formula	case	functional	remark	result
Hf0.5Zr0.5O2 (polar orthorhombic, No. 29) doped with Ba and Ta on 6.25% and 12.5% of the cation sites respectively	σ = 0, Hf13Zr13Ta4Ba2O64 SQS (one configuration), monodomain, direction 1 = longest axis, direction 3 = +P defined from the fluorite structure	PBEsol	not checked against measurements	piezoelectric coefficient e33 -1.51 C/m²; piezoelectric coefficient e31 -2.13 C/m²; piezoelectric coefficient e32 -2.07 C/m²; piezoelectric coefficient e15 -0.30 C/m²; piezoelectric coefficient e24 0.62 C/m²
wurtzite GaN with Sc on 8.33% of the cation sites	(0001) film at -3% biaxial strain, one quasi-random Ga44Sc4N48 cell, single domain	LDA	not checked against measurements	piezoelectric coefficient e33 0.53 C/m²; piezoelectric coefficient e31 -0.71 C/m²; piezoelectric coefficient e15 -0.49 C/m²; e31,eff of a substrate-clamped thin film -0.87 C/m²